First-principles data

DFT (r2SCAN) gives La2NbO5 (I4/m) an electron effective mass for density of states calculations of 3.9 m0, an electron effective density of states (Nc) at 300 K of 1.9e+20 per cm³, an energy distance from the lowest conduction band to the next of 0.67 eV, a mh of 0.51 m0, a mh* (DOS) of 5.9 m0 and an effective density of states in the valence band at 300 K of 3.6e+20 per cm³.
r2SCAN+rVV10 predicts that monoclinic ordered Cs₀.₄Rb₀.₆H (C2/m) has an electron effective mass for density of states calculations of 0.84 m0, an electron effective density of states (Nc) at 300 K of 1.9e+19 per cm³, an energy distance from the lowest conduction band to the next of 0.67 eV, a mh of 1.4 m0, a mh* (DOS) of 1.9 m0 and an effective density of states in the valence band at 300 K of 6.7e+19 per cm³.
r2SCAN+rVV10 predicts that monoclinic C₄H₄F₃LiO₆S (P2₁/c) has an electron effective mass for density of states calculations of 5.1 m0, an electron effective density of states (Nc) at 300 K of 2.9e+20 per cm³, an energy distance from the lowest conduction band to the next of 0.00 eV, a mh of 6.4 m0, a mh* (DOS) of 5.2 m0 and an effective density of states in the valence band at 300 K of 2.9e+20 per cm³.
r2SCAN+rVV10 gives monoclinic C₁₆H₁₂N₆O₂ (P2₁/c) an electron effective mass for density of states calculations of 1.9 m0, an electron effective density of states (Nc) at 300 K of 6.7e+19 per cm³, an energy distance from the lowest conduction band to the next of 0.00 eV, a mh of 6.8 m0, a mh* (DOS) of 6.1 m0 and an effective density of states in the valence band at 300 K of 3.8e+20 per cm³.
r2SCAN+U gives triclinic HgCr₂(P₂O₇)₂ (P1̄) an electron effective mass for density of states calculations of 1.5 m0, an electron effective density of states (Nc) at 300 K of 4.7e+19 per cm³, a ΔE to next CB (same spin) of 0.36 eV, a mh of 6.2 m0, a mh* (DOS) of 7.1 m0 and an effective density of states in the valence band at 300 K of 4.7e+20 per cm³.
DFT (r2SCAN) gives trigonal Rb₃Pb₂PaO₆ (P3̄m1) an electron effective mass for density of states calculations of 3.4 m0, an electron effective density of states (Nc) at 300 K of 1.6e+20 per cm³, an energy distance from the lowest conduction band to the next of 0.39 eV, a mh of 1.9 m0, a mh* (DOS) of 6.3 m0 and an effective density of states in the valence band at 300 K of 4e+20 per cm³.
r2SCAN+U gives triclinic CeP₅O₁₄ (cerium pentaphosphate) (P1) an electron effective mass for density of states calculations of 25 m0, an electron effective density of states (Nc) at 300 K of 3.2e+21 per cm³, a ΔE to next CB (same spin) of 0.00 eV, an energy separation to the opposite-spin conduction band minimum of 0.87 eV, a mh* (DOS) of 17 m0 and an effective density of states in the valence band at 300 K of 1.8e+21 per cm³.
DFT (r2SCAN) gives cubic TiAuIn (F4̄3m) an electron effective mass for density of states calculations of 1.8 m0, an electron effective density of states (Nc) at 300 K of 6e+19 per cm³, an energy distance from the lowest conduction band to the next of 0.34 eV, a mh of 1.7 m0, a mh* (DOS) of 6.4 m0 and an effective density of states in the valence band at 300 K of 4e+20 per cm³.
r2SCAN+rVV10 gives monoclinic Na₂DyTmSe₄ (P2/m) an electron effective mass for density of states calculations of 1.1 m0, an electron effective density of states (Nc) at 300 K of 2.8e+19 per cm³, an energy distance from the lowest conduction band to the next of 0.01 eV, a mh of 0.71 m0, a mh* (DOS) of 1.4 m0 and an effective density of states in the valence band at 300 K of 4.3e+19 per cm³.
r2SCAN+rVV10 gives NaGaCl3 (P21/c) an electron effective mass for density of states calculations of 6.8 m0, an electron effective density of states (Nc) at 300 K of 4.5e+20 per cm³, an energy distance from the lowest conduction band to the next of 0.00 eV, a mh of 3.0 m0, a mh* (DOS) of 2.9 m0 and an effective density of states in the valence band at 300 K of 1.2e+20 per cm³.
r2SCAN+rVV10 gives monoclinic Hg₃GeTe₂F₆ (C2/m) an electron effective mass for density of states calculations of 0.70 m0, an electron effective density of states (Nc) at 300 K of 1.5e+19 per cm³, an energy distance from the lowest conduction band to the next of 0.79 eV, a mh of 1.2 m0, a mh* (DOS) of 1.3 m0 and an effective density of states in the valence band at 300 K of 3.8e+19 per cm³.
DFT (r2SCAN) gives monoclinic HgHfGeO₅ (C2/c) an electron effective mass for density of states calculations of 0.47 m0, an electron effective density of states (Nc) at 300 K of 8.1e+18 per cm³, an energy distance from the lowest conduction band to the next of 2.00 eV, a mh of 3.7 m0, a mh* (DOS) of 8.2 m0 and an effective density of states in the valence band at 300 K of 5.9e+20 per cm³.
r2SCAN+rVV10 gives AuAsSe4 (P-1) an electron effective mass for density of states calculations of 1.1 m0, an electron effective density of states (Nc) at 300 K of 3e+19 per cm³, an energy distance from the lowest conduction band to the next of 0.12 eV, a mh of 1.4 m0, a mh* (DOS) of 3.1 m0 and an effective density of states in the valence band at 300 K of 1.3e+20 per cm³.
r2SCAN+rVV10 gives monoclinic BaYAlS₄ (P2₁/m) an electron effective mass for density of states calculations of 0.71 m0, an electron effective density of states (Nc) at 300 K of 1.5e+19 per cm³, an energy distance from the lowest conduction band to the next of 1.01 eV, a mh of 0.92 m0, a mh* (DOS) of 1.8 m0 and an effective density of states in the valence band at 300 K of 6e+19 per cm³.
DFT (r2SCAN) gives tetragonal CdFePa₂O₈ (I4̄) an electron effective mass for density of states calculations of 9.4 m0, an electron effective density of states (Nc) at 300 K of 7.2e+20 per cm³, a ΔE to next CB (same spin) of 1.04 eV, a mh of 4.5 m0, a mh* (DOS) of 5.7 m0 and an effective density of states in the valence band at 300 K of 3.4e+20 per cm³.
r2SCAN+rVV10 gives triclinic C₈H₁₄CaN₄O₈S₂ (P1̄) an electron effective mass for density of states calculations of 5.2 m0, an electron effective density of states (Nc) at 300 K of 3e+20 per cm³, an energy distance from the lowest conduction band to the next of 0.00 eV, a mh of 12 m0, a mh* (DOS) of 9.5 m0 and an effective density of states in the valence band at 300 K of 7.3e+20 per cm³.
r2SCAN+rVV10 predicts that monoclinic K₂HgPt(CN)₆·2H₂O (P2₁/c) has an electron effective mass for density of states calculations of 1.7 m0, an electron effective density of states (Nc) at 300 K of 5.6e+19 per cm³, an energy distance from the lowest conduction band to the next of 0.34 eV, a mh of 1.2 m0, a mh* (DOS) of 2.7 m0 and an effective density of states in the valence band at 300 K of 1.1e+20 per cm³.
DFT (r2SCAN) predicts that rhombohedral Cs₂AcIO₆ (R3̄m) has an electron effective mass for density of states calculations of 0.75 m0, an electron effective density of states (Nc) at 300 K of 1.6e+19 per cm³, an energy distance from the lowest conduction band to the next of 0.70 eV, a mh of 15 m0, a mh* (DOS) of 8.3 m0 and an effective density of states in the valence band at 300 K of 6e+20 per cm³.
r2SCAN+rVV10 gives hexagonal ordered ZrI₁.₅Cl₁.₅ (P6̄2m) an electron effective mass for density of states calculations of 6.1 m0, an electron effective density of states (Nc) at 300 K of 3.8e+20 per cm³, an energy distance from the lowest conduction band to the next of 0.09 eV, a mh of 0.31 m0, a mh* (DOS) of 4.2 m0 and an effective density of states in the valence band at 300 K of 2.2e+20 per cm³.
r2SCAN+U gives rhombohedral YUO₄ (R3̄m) an electron effective mass for density of states calculations of 14 m0, an electron effective density of states (Nc) at 300 K of 1.3e+21 per cm³, a ΔE to next CB (same spin) of 0.01 eV, a mh of 5.9 m0, a mh* (DOS) of 8.2 m0 and an effective density of states in the valence band at 300 K of 5.9e+20 per cm³.
DFT (r2SCAN) gives Rb2CeUO6 (Fm-3m) an electron effective mass for density of states calculations of 45 m0, an electron effective density of states (Nc) at 300 K of 7.5e+21 per cm³, an energy distance from the lowest conduction band to the next of 0.14 eV, a mh of 1.1 m0, a mh* (DOS) of 3.1 m0 and an effective density of states in the valence band at 300 K of 1.4e+20 per cm³.
DFT (r2SCAN) gives monoclinic BaCuRuF₇ (Cc) an electron effective mass for density of states calculations of 13 m0, an electron effective density of states (Nc) at 300 K of 1.2e+21 per cm³, a ΔE to next CB (same spin) of 0.00 eV, an energy separation to the opposite-spin conduction band minimum of 1.39 eV, a mh of 41 m0 and a mh* (DOS) of 14 m0.
r2SCAN+U predicts that triclinic Cr₄O₃F₉ (P1) has an electron effective mass for density of states calculations of 5.4 m0, an electron effective density of states (Nc) at 300 K of 3.2e+20 per cm³, a ΔE to next CB (same spin) of 0.32 eV, an energy separation to the opposite-spin conduction band minimum of 1.53 eV, a mh of 7.4 m0 and a mh* (DOS) of 7.6 m0.
DFT (r2SCAN) predicts that triclinic Ag₅Au₃S₄ (P1) has an electron effective mass for density of states calculations of 0.61 m0, an electron effective density of states (Nc) at 300 K of 1.2e+19 per cm³, an energy distance from the lowest conduction band to the next of 0.70 eV, a mh of 0.76 m0, a mh* (DOS) of 1.0 m0 and an effective density of states in the valence band at 300 K of 2.5e+19 per cm³.